Computed values

At the RPBE level, P at the Al position in ruthenium aluminide [Pm-3m] (remark: not checked against measurements) shows a formation energy relative to the most stable P site in the extreme Ru-rich limit, where a native defect has zero formation energy of 0.00 eV, a formation energy relative to the most stable P site in the extreme Al-rich limit, where a native defect has zero formation energy of 0.00 eV and a formation energy above that of the most favorable P site, for chemical potentials at the middle of their allowed range of 0.00 eV.

According to HISS, an O vacancy near the interface of GeO2 on Ge(001) (0.6 Å into the amorphous GeO2 from interface 1, total charge 0, reaction: Ge-Ge + HF → Ge-F + H-Ge) (remark: one path at one site in one model; the bonds that change differ from those named; may include a change elsewhere in the stack; the products have a lower arrangement; not checked against measurements) has a reverse barrier of 2.06 eV and an E_FS − E_IS of -0.88 eV.

At the PBE0-D3(BJ) level, the gas-phase reaction Fe(guan)3 → Fe(guan)2 + guan (guan: N,N'-diisopropyl-2-dimethylamidoguanidinato) (remark: a ground state's spin is unsure) shows a r(Fe-N), leaving ligand, reactant geometry of 2.121 Å, an overall Wiberg-Mayer bond order between the leaving ligand and the rest of the complex of 0.66, a net charge on the dissociating ligand in the undissociated reactant from Bader analysis of -0.60 e and a D_e to unrelaxed fragments of 320 kJ/mol.

At the DD-PBE0 level, interstitial O in amorphous In-Ga-Zn oxide (In:Ga:Zn = 2:1:2) (at a site where it rests at charge 0 as a peroxide ion, with O bonded to Zn at 2.10 Å, In at 2.20 Å, In at 2.21 Å, and O bonded to In at 2.28 Å, In at 2.41 Å, In at 2.51 Å) (remark: a learned potential made the glass; not checked against measurements, and a related check on crystals missed; a single hole may be bound too weakly; one site in one model) shows a transition level ε(0/-1) measured down from the CBM of 0.60 eV, a transition level ε(-1/-2) measured down from the CBM of 1.89 eV, a transition level ε(0/-1) measured from the VBM of 2.63 eV and a transition level ε(-1/-2) measured from the VBM of 1.34 eV.

At the HISS level, single hydrogen atom at an oxygen vacancy site in amorphous In-Ga-Zn oxide, cation ratio In:Ga:Zn = 1:3:2 (mean over sites, E_F = E_CBM, vs. ½O2 and ½H2) (remark: a learned potential made the glass; not checked against measurements) shows a formation energy of the defect in the +1 charge state of 4.46 eV.

According to HSE06 (partly with r2SCAN force constants) + T-matrix and Boltzmann transport, Ru at the Ga position in zinc-blende gallium arsenide (1E20 defects/cc, defect charge +1, free-carrier scattering off) (remark: the same calculation in r2SCAN missed its lab check on dopants that give free carriers; from a small supercell, whose images affect the defect strongly) has an average phonon-defect scattering rate at 0.5 THz due to the mass difference only of 0.0022 ns⁻¹, an average phonon-defect scattering rate at 1 THz due to the mass difference only of 0.046 ns⁻¹, an average phonon-defect scattering rate at 1.5 THz due to the mass difference only of 0.42 ns⁻¹, an average phonon-defect scattering rate at 2 THz due to the mass difference only of 4.4 ns⁻¹, an average phonon-defect scattering rate at 3 THz due to the mass difference only of 5.6 ns⁻¹ and an average phonon-defect scattering rate at 4 THz due to the mass difference only of 0.99 ns⁻¹.

At the HSE06 on r2SCAN geometries level, an O atom (neighbours Ga at 1.88 Å (which has 4 O), Ga at 1.91 Å (3 O), Ga at 1.94 Å (5 O); 2.55 Å from the defect) at an O vacancy (charge +1; the missing O was bonded to 2 Ga and 1 Zn; nearest metals Ga at 1.5 Å, Zn at 2.3 Å, Ga at 2.4 Å, Ga at 3.0 Å and Ga at 3.1 Å) in amorphous Ga-Zn oxide (Ga:Zn = 2:1) (remark: a learned potential made the glass; this form is never the stable one in HSE06) shows a s-orbital spin population in the atom's PAW sphere of 0.010 electrons and a l = 1 projected spin population in the atom's PAW augmentation sphere of 0.059 electrons.

At the r2SCAN on HSE06 geometries level, a pair made of substitutional In and Fe in an interstitial position in diamond cubic silicon (charge 0, spin 3/2, about C2v symmetry, nucleus: Si with 4 Si at 2.34 to 2.41 Å and 1 Fe at 2.78 Å, 2.78 Å from the atom with the most spin, mean of 4 alike) shows a N↑ − N↓ in the atom's Voronoi cell of -0.016 electrons.

At the r2SCAN+rVV10//rev-vdW-DF2 level, W(110): C2H4* → 2 CH2* (remark: the same calculation in rev-vdW-DF2 missed its lab check) shows an intrinsic activation energy of the surface step, from the adsorbed reactant of 0.82 eV and an E_a,app (from the gas-phase reactant) of -1.41 eV.

At the B2GP-PLYP-D3(BJ)//ωB97X-D3(BJ) level, the gas-phase dissociative ionization e⁻ + Si(OEt) → Si + OEt⁺ (rearranged) + 2 e⁻ (remark: not checked against measurements) shows a minimum energy thermochemically required for the reaction at 0 K of 10.84 eV.

At the PBE0-D3(BJ)//ωB97X-D3(BJ) level, the gas-phase dissociative ionization e⁻ + n-C3F7OCF=CF2 → CF2CFOCF2CF2⁺ (rearranged) + CF3 + 2 e⁻ (parent molecule: perfluoro(propyl vinyl ether)) shows a minimum energy thermochemically required for the reaction at 0 K of 11.75 eV.

At the LDA level, rutile-structured TiO2 with 2 aluminum substituted for titanium and 1 missing oxygen atom per 8 formula units (most stable configuration found, (101)-oriented film at 50% of the strain needed to lattice-match RuO2, P1 symmetry, axes of the ideal rutile cell) (remark: the same calculation in r2SCAN+rVV10 missed its lab check; r2SCAN+rVV10 missed a lab check of how strain shifts anatase's soft mode; undoped rutile TiO2 comes out much too soft) shows a soft-mode frequency (E ∥ a) of 271 cm-1, a soft TO mode frequency for E ∥ b of 271 cm-1, a soft phonon frequency for polarization along c of 123 cm-1, a soft-mode fraction of the ionic dielectric constant along a of 0.10, a relative contribution of the soft mode to the lattice dielectric constant along b of 0.11 and a soft-mode fraction of the ionic dielectric constant along c of 0.11.